Crystal, System, Theory, Remark, "log10 of the backward rate constant in s⁻¹, including ZPE correction, at 125 °C", "log10 of the backward rate constant in s⁻¹, including ZPE correction, at 400 °C"
a Si dangling bond (backed by two Si and one Ge) near the interface of SiO2 on Si0.5Ge0.5(001) strained to Si, "0.8 Å into the Si0.5Ge0.5 from interface 2, total charge 0, reaction: Si• + NH3 → Si-NH2 + H", r²SCAN + transition-state theory with a kT/h prefactor, "one path at one site in one model; the bonds that change differ from those named; the released atom ends up bonded, not free; not checked against measurements", 2.9, 7.2